Simulation summary

aqueous-phase hydrolytic Si–Cl bond scission facilitated by HF in the SiH(SiH3)2–Cl cluster representing a halogen-etched Si surface (3 further explicit waters, etchant at 1 mol/L, associative path) was studied in r2SCAN-D4/SMD//B3LYP-D4 (remark: this method missed its lab check; no saddle was found, so a constrained structure stands in for it), where its Gibbs free energy of the first transition state (Si-O bond formation) relative to the separated reactants at 25 °C equals 37.6 kJ mol⁻¹. the aqueous oxidation of the Ge-Ge bond of Ge(GeH3)(SiH3)(OH)-GeH3 (a cluster model of SiGe) by H2O2 (3 further explicit waters, etchant at 1 mol/L, multistep oxidation) was studied in r2SCAN-D4/SMD//B3LYP-D4 (remark: this method missed its lab check; in ωB97M-V/SMD it lies below a neighboring minimum, so is no barrier from that side), where its ΔG_TS1 vs. isolated reactants (Ge–O bond making plus 3 H transfers, T = 25 °C) equals 89.9 kJ mol⁻¹. NH3 attack on cluster-modeled low-k organosilicate (Si(CH3)3-OSiH3) in water with Si-O bond rupture (3 further explicit waters, etchant at 1 mol/L, associative path) was studied in r2SCAN-D4/SMD//B3LYP-D4 (remark: this method missed its lab check; in ωB97M-V/SMD it lies below a neighboring minimum, so is no barrier from that side), where its Gibbs free energy of the first transition state (Si-N bond formation) relative to the separated reactants at 25 °C equals 75.2 kJ mol⁻¹. Within ωB97M-V/C-PCM//B3LYP-D4, the aqueous cleavage of the B-O bond of B(OH)2-OH by H2O2 (keeping its O-O bond) (3 further explicit waters, etchant at 1 mol/L, associative path) (remark: this method missed its lab check; in ωB97M-V/SMD it lies below a neighboring minimum, so is no barrier from that side) is found to have a first transition-state free energy with respect to infinitely separated reactants (boron–oxygen bond formation and hydrogen transfer, 25 °C) of 60.6 kJ mol⁻¹ and a Gibbs free energy change from the isolated reactants to the second transition state (hydrogen transfer) at 25 °C of 54.9 kJ mol⁻¹. Within ωB97M-V/SMD//B3LYP-D4, the aqueous oxidation of the Si-Ge bond of Si(GeH3)(OH)2-GeH3 (a cluster model of SiGe) by ClO⁻ (3 further explicit waters, etchant at 1 mol/L, multistep oxidation) (remark: this method missed its lab check; the vibrations don't confirm a saddle) is found to have a Gibbs free energy of the first transition state (Si-O bond formation) relative to the separated reactants at 25 °C of 39.1 kJ mol⁻¹. Within LC-ωPBE-D3(BJ)/SMD//B3LYP-D4, the splitting of the silicon–fluorine bond of Si(SiH3)3–F (a cluster mimicking silicon etched with a halogen) by OH⁻ in water (3 further explicit waters, etchant at 1 mol/L, associative path) (remark: this method missed its lab check; in ωB97M-V/SMD it lies below a neighboring minimum, so is no barrier from that side) is found to have a first transition-state free energy with respect to infinitely separated reactants (silicon–oxygen bond formation and hydrogen transfer, 25 °C) of 18.9 kJ mol⁻¹. Within ωB97M-V/C-PCM//B3LYP-D4, F⁻-induced Ge-Ge bond breaking in GeF3-GeH3 (a germanium cluster model) in water (3 further explicit waters, etchant at 1 mol/L, associative path) (remark: this method missed its lab check; no saddle was found, so a constrained structure stands in for it; in ωB97M-V/SMD it lies below a neighboring minimum, so is no barrier from that side) is found to have a Gibbs free energy of the first transition state (Ge-F bond formation) relative to the separated reactants at 25 °C of 34.4 kJ mol⁻¹. the attack of aqueous F⁻, accompanied by NH4⁺, that breaks the Si–Si bond of the Si cluster model Si(SiH3)F2-SiH3 (3 further explicit waters, etchant at 1 mol/L, its parts already together, associative path) was studied in ωB97M-V/C-PCM//B3LYP-D4 (remark: this method missed its lab check; no saddle was found, so a constrained structure stands in for it), where its Gibbs free energy of the first transition state (Si-F bond formation) relative to the separated reactants at 25 °C equals 29.6 kJ mol⁻¹. the aqueous cleavage of the Ge-Si bond of GeF3-SiH3 (a cluster model of SiGe) by water (3 further explicit waters, in pure water, associative path) was studied in LC-ωPBE-D3(BJ)/SMD//B3LYP-D4 (remark: this method missed its lab check; no saddle was found, so a constrained structure stands in for it), where its Gibbs free energy of the first transition state (Ge-O bond formation) relative to the separated reactants at 25 °C equals 18.8 kJ mol⁻¹. Si-H scission by HF (aq., Si(GeH3)(SiH3)2-H cluster for SiGe) (3 further explicit waters, etchant at 1 mol/L, associative path) was studied in LC-ωPBE-D3(BJ)/SMD//B3LYP-D4 (remark: this method missed its lab check; in ωB97M-V/SMD it lies below a neighboring minimum, so is no barrier from that side), where its ΔG_TS1 vs. isolated reactants (Si–F bond making plus 2 H transfers, T = 25 °C) equals 82.9 kJ mol⁻¹. the oxidation of Ga(OH)2(H2O)-AsH2 (cluster representation of GaAs) at its Ga–As bond by the aqueous H2O2/H3O⁺ system (3 further explicit waters, etchant at 1 mol/L, its parts already together, multistep oxidation) was studied in ωB97M-V/SMD//B3LYP-D4 (remark: this method missed its lab check; probably too high, as this functional overestimates saddles with a long O-O bond; includes the metal's uptake of water; the metal may hold too few waters), where its Gibbs energy of the first transition state relative to the separated reactants (As-O forms, O-O breaks and H transfer, 25 °C) equals 86.1 kJ/mol. the aqueous cleavage of the Ge-Si bond of GeHF2-SiH3 (a cluster model of SiGe) by HF2⁻ (3 further explicit waters, etchant at 1 mol/L, associative path) was studied in ωB97M-V/SMD//B3LYP-D4 (remark: this method missed its lab check; no saddle was found, so a constrained structure stands in for it), where its first transition-state free energy with respect to infinitely separated reactants (germanium–fluorine bond formation and hydrogen transfer, 25 °C) equals 29.1 kJ mol⁻¹. the F⁻-mediated aqueous-phase reaction of H2O with the silicon cluster model SiH2(SiH3)-SiH3 that breaks the Si–Si bond (3 further explicit waters, etchant at 1 mol/L, direct path with no adduct) was studied in PBE0-D3(BJ)/SMD//B3LYP-D4 (remark: this method missed its lab check; no saddle was found, so a constrained structure stands in for it), where its ΔG(TS1) vs. separated reactants (Si-O forms, Si-Si breaks, H transfer, 25 °C) equals 114.4 kJ mol⁻¹. the aqueous cleavage of the Ge-Ge bond of GeH2(GeH3)-GeH3 (a cluster model of germanium) by F⁻ with NH4⁺ (3 further explicit waters, etchant at 1 mol/L, its parts already together, direct path with no adduct) was studied in ωB97M-V/SMD//B3LYP-D4 (remark: this method missed its lab check; no saddle was found, so a constrained structure stands in for it), where its free energy of TS1 (forming Ge-F, breaking Ge-Ge) relative to isolated reactants at 25 °C equals 137.8 kJ mol⁻¹ and its ΔG_TS2 relative to the free reactants (Ge-O bond forming, T = 25 °C) equals 141.5 kJ mol⁻¹. Within ωB97M-V/C-PCM//B3LYP-D4, HF-induced splitting of GeF3-OGe(OH)3 (GeO2 model cluster) at its Ge–O bond with H3O⁺ as co-reactant under aqueous conditions (3 further explicit waters, etchant at 1 mol/L, its parts already together, associative path) (remark: this method missed its lab check; in ωB97M-V/SMD it lies below a neighboring minimum, so is no barrier from that side) is found to have a Gibbs free energy of the first transition state (Ge-O bond formation) relative to the separated reactants at 25 °C of 41.0 kJ mol⁻¹ and a Gibbs energy ΔG of transition state 3 (hydrogen transfer step) with respect to infinitely separated reactants at 25 °C of -34.3 kJ mol⁻¹. HF-mediated Ge–Si bond scission in the SiGe model cluster GeH(OH)2-SiH3 in water (3 further explicit waters, etchant at 1 mol/L, associative path) was studied in ωB97M-V/SMD//B3LYP-D4 (remark: this method missed its lab check; in ωB97M-V/SMD it lies below a neighboring minimum, so is no barrier from that side), where its ΔG_TS1 vs. isolated reactants (Ge–F bond making plus 2 H transfers, T = 25 °C) equals 48.9 kJ mol⁻¹ and its free energy at 25 °C of the third activated complex (2 hydrogen transfers) with the separated reactants taken as zero equals 148.1 kJ mol⁻¹. rupture of the silicon–carbon bond of the low-k organosilicate model compound SiF3-CH3 by the HF2⁻ anion in an aqueous medium (no further explicit waters, etchant at 1 mol/L, associative path) was studied in DLPNO-CCSD(T)/CBS//B3LYP-D4 plus ωB97M-V/SMD solvation (remark: this method missed its lab check; no saddle was found, so a constrained structure stands in for it; in ωB97M-V/SMD it lies below a neighboring minimum, so is no barrier from that side; with so few waters the separated reactants lie too high, so the etchant seems too reactive), where its Gibbs free energy of the first transition state (Si-F bond formation) relative to the separated reactants at 25 °C equals 24.5 kJ mol⁻¹. the aqueous cleavage of the Ge-O bond of Ge(OH)3-OSi(OH)3 (a cluster model of SiGe's oxide) by water (3 further explicit waters, in pure water, associative path) was studied in ωB97M-V/C-PCM//B3LYP-D4 (remark: this method missed its lab check; in ωB97M-V/SMD it lies below a neighboring minimum, so is no barrier from that side), where its Gibbs free energy of the first transition state (Ge-O bond formation) relative to the separated reactants at 25 °C equals 15.4 kJ mol⁻¹, its Gibbs free energy of TS2 (2 H transfers) relative to the separated reactants at 25 °C equals 51.0 kJ mol⁻¹ and its Gibbs energy ΔG of transition state 3 (hydrogen transfer step) with respect to infinitely separated reactants at 25 °C equals 47.4 kJ mol⁻¹. Si-Ge bond breaking by H2O in the water-solvated Si(SiH3)2(OH)-GeH3 cluster model of SiGe (3 further explicit waters, in pure water, direct path with no adduct) was studied in r2SCAN-D4/SMD//B3LYP-D4 (remark: this method missed its lab check; in ωB97M-V/SMD it lies below a neighboring minimum, so is no barrier from that side), where its ΔG‡(TS1) from separated reactants for Si–O formation, Si–Ge cleavage and H transfer at 25 °C equals 64.0 kJ mol⁻¹ and its Gibbs free energy change from the isolated reactants to the second transition state (hydrogen transfer) at 25 °C equals 58.3 kJ mol⁻¹. Within PBE0-D3(BJ)/SMD//B3LYP-D4, the aqueous cleavage of the Si-O bond of Si(OSiH3)2F-OSiH3 (a cluster model of SiO2) by HCl (3 further explicit waters, etchant at 1 mol/L, its parts already together, associative path) (remark: this method missed its lab check; in ωB97M-V/SMD it lies below a neighboring minimum, so is no barrier from that side) is found to have a Gibbs free energy of the first transition state (Si-Cl bond formation) relative to the separated reactants at 25 °C of 81.6 kJ mol⁻¹. Within PBE0-D3(BJ)/SMD//B3LYP-D4, Ge–Si bond cleavage by aqueous OH⁻ in Ge(OSiH3)(SiH3)2-SiH3 (a cluster model of SiGe beneath its native oxide) (3 further explicit waters, etchant at 1 mol/L, associative path) (remark: this method missed its lab check; in ωB97M-V/SMD it lies below a neighboring minimum, so is no barrier from that side) is found to have a first transition-state free energy with respect to infinitely separated reactants (germanium–oxygen bond formation and hydrogen transfer, 25 °C) of 31.9 kJ mol⁻¹. Within ωB97M-V/SMD//B3LYP-D4, H3PO4 attack on cluster-modeled low-k organosilicate (Si(CH3)2F-OSiH3) in water with Si-O bond rupture (3 further explicit waters, etchant at 1 mol/L, associative path) (remark: this method missed its lab check; in ωB97M-V/SMD it lies below a neighboring minimum, so is no barrier from that side) is found to have a Gibbs free energy of the first transition state (Si-O bond formation) relative to the separated reactants at 25 °C of 75.4 kJ mol⁻¹. the aqueous oxidation of the Si-C bond of Si(OH)3-CH2SiH3 (a cluster model of SiC or SiCO) by H2O2 (3 further explicit waters, etchant at 1 mol/L, multistep oxidation) was studied in ωB97M-V/SMD//B3LYP-D4 (remark: this method missed its lab check; in ωB97M-V/SMD it lies below a neighboring minimum, so is no barrier from that side), where its ΔG_TS1 vs. isolated reactants (Si–O bond making plus 2 H transfers, T = 25 °C) equals 94.7 kJ mol⁻¹. the aqueous oxidation of the Si-C bond of SiF3-CH3 (a cluster model of a low-k organosilicate) by H2SO5 (3 further explicit waters, etchant at 1 mol/L, its parts already together, multistep oxidation) was studied in r2SCAN-D4/SMD//B3LYP-D4 (remark: this method missed its lab check; in ωB97M-V/SMD it lies below a neighboring minimum, so is no barrier from that side), where its first transition-state free energy with respect to infinitely separated reactants (silicon–oxygen bond formation and hydrogen transfer, 25 °C) equals 61.8 kJ mol⁻¹.